A sheet of As2I2IrRh was studied in DFT (PBEsol) (remark: doubtful: the cell and its end members may not have kept one structure), where its ΔE_mix vs. isostructural 2D RhAsI and 2D IrAsI equals -7.364 meV atom⁻¹.